r²SCAN gives Mn in an interstitial position (Mn_i) in c-BP a shortest Mn–B bond length, q = +2 of 2.05 angstrom.